DFT results

HSE06+SOC predicts that Sr2SnTe2S2 (P21/m) has an intrinsic electron or hole concentration at 600 K of 6.4e+15 cm^-3 and an intrinsic electron or hole concentration at 900 K of 2.2e+17 cm^-3.
DFT-r2SCAN predicts that ordered Mg0.5Hg0.5SiP2 (No. 82) (temp. 300 K) has a lattice thermal conductivity of 7.2 W/mK, a κL (isotopically pure) of 7.3 W/mK, a lattice thermal conductivity at a grain size of 100 nm of 3.3 W/mK, a phonon thermal diffusivity of 4.3 mm²/s, a constant-volume volumetric heat capacity ρc_v of 1.66 MJ/(m³ K) and a heat-capacity-weighted anharmonic linewidth (% of frequency) of 1.2.
r²SCAN+SOC predicts that electrons in 1T-ZrS2 (P-3m1) (remark: The undoped crystal's own electrons and holes change the coefficient by 10 μV/K or more up to 10¹⁸ per cm³ at 900 K, and the second set's often at heavier doping and lower temperature too. Those values hang on the gap, and on giving electrons and holes the same relaxation time. r2SCAN usually makes a gap too narrow. HSE06 gives these bands a gap of 1.66 eV) has a Seebeck coefficient at 900 K and a carrier concentration of 1e+18 cm⁻³ of -681 μV/K, a Seebeck coefficient at 900 K and a carrier concentration of 1e+19 cm⁻³ of -563 μV/K, a Seebeck coefficient at 900 K and a carrier concentration of 1e+20 cm⁻³ of -367 μV/K and a Seebeck coefficient at 900 K and a carrier concentration of 1e+21 cm⁻³ of -183 μV/K.
DFT-r2SCAN predicts that AlSnSbO6 (No. 163) has a lattice vibrational free energy at 50 K of 80 meV/atom, a lattice vibrational free energy at 100 K of 80 meV/atom, a lattice vibrational free energy at 200 K of 74 meV/atom, a lattice vibrational free energy at 298 K of 63 meV/atom, a lattice vibrational free energy at 600 K of -6 meV/atom and a lattice vibrational free energy at 1000 K of -151 meV/atom.
r²SCAN+U predicts that Ag2NiPdO4 (No. 10) (temp. 300 K) has a size of cubic forces relative to harmonic forces in per cent for classical thermal motion of 16, a four-phonon percentage of the total scattering rate of heat-carrying phonons of 19 and a Wigner coherence term as a percentage of total κL of 1.
DFT-r2SCAN predicts that LiGdSe2 (No. 166) has a lattice vibrational free energy at 50 K of 24 meV/atom, a lattice vibrational free energy at 100 K of 19 meV/atom, a lattice vibrational free energy at 200 K of -3 meV/atom, a lattice vibrational free energy at 298 K of -38 meV/atom, a lattice vibrational free energy at 600 K of -186 meV/atom and a lattice vibrational free energy at 1000 K of -444 meV/atom.
DFT-r2SCAN gives HfMn2 (No. 194) an rms atomic displacement of hafnium per Cartesian direction at 298 K of 0.063 Å and an rms atomic displacement of manganese per Cartesian direction at 298 K of 0.067 Å.
DFT-r2SCAN gives aluminum phosphate (No. 82) (remark: signs depend on the cell's orientation) a NLO coefficient d14 of 0.39 pm/V and a NLO coefficient d31 of 0.14 pm/V.
r²SCAN+U gives iron orthogermanate (No. 88) an average on-site force constant of Fe of 167 N/m, an average on-site force constant of Ge of 514 N/m and an average on-site force constant of O of 218 N/m.
r²SCAN+SOC predicts that electron transport in BaAgRhF6 (No. 149) (remark: The electrons are so heavy that they may hop rather than move in bands, which the calculation assumes) has a Seebeck coefficient at 300 K and a carrier concentration of 1e+18 cm⁻³ of -754 μV/K, a Seebeck coefficient at 300 K and a carrier concentration of 1e+19 cm⁻³ of -555 μV/K, a Seebeck coefficient at 300 K and a carrier concentration of 1e+20 cm⁻³ of -359 μV/K and a Seebeck coefficient at 300 K and a carrier concentration of 1e+21 cm⁻³ of -174 μV/K.
r²SCAN and HSE06 gives AgCrTeO6 (Cc) (remark: signs depend on the cell's orientation) a piezoelectric modulus d31 of 0.3 pC/N, a piezoelectric modulus d32 of -1.9 pC/N, a piezoelectric modulus d33 of 4.3 pC/N and a piezoelectric modulus d35 of 7.2 pC/N.
DFT-r2SCAN gives CuV3O8 (P-1) an RMS atomic displacement (Cu, a axis, 298 K) of 0.081 Å, a √⟨u_b²⟩ of Cu at 298 K of 0.103 Å, a Cu c-axis RMS displacement at 298 K of 0.094 Å, an RMS atomic displacement (V, a axis, 298 K) of 0.074 Å, a √⟨u_b²⟩ of V at 298 K of 0.074 Å and a V c-axis RMS displacement at 298 K of 0.090 Å.
DFT-r2SCAN gives NiAs-type AlP (P63/mmc) (at 300 K) a size of cubic forces relative to harmonic forces in per cent for classical thermal motion of 18, a four-phonon percentage of the total scattering rate of heat-carrying phonons of 8 and a Wigner coherence term as a percentage of total κL of 5.
DFT-r2SCAN gives Li2ZnSnS4 (Pc) a second-order elastic constant C11 of 81.0 GPa, a second-order elastic constant C12 of 24.1 GPa, a second-order elastic constant C13 of 24.4 GPa, a second-order elastic constant C22 of 72.8 GPa, a second-order elastic constant C23 of 32.8 GPa and a second-order elastic constant C33 of 62.2 GPa.
HSE06+SOC gives hole transport in BaLaAgSe3 (No. 63) a max. power factor/τ (T = 300 K) of 5.4 ×10¹⁰ W/(m K² s), a max. power factor/τ (T = 600 K) of 15 ×10¹⁰ W/(m K² s) and a max. power factor/τ (T = 900 K) of 24 ×10¹⁰ W/(m K² s).
r²SCAN+U predicts that Mg31NiO32 (Pm-3m) (at 300 K) has a lattice thermal conductivity of 38 W/mK, a κL (isotopically pure) of 40 W/mK, a lattice thermal conductivity at a grain size of 100 nm of 17 W/mK, a phonon thermal diffusivity of 12 mm²/s, a constant-volume volumetric heat capacity ρc_v of 3.29 MJ/(m³ K) and a heat-capacity-weighted anharmonic linewidth (% of frequency) of 0.74.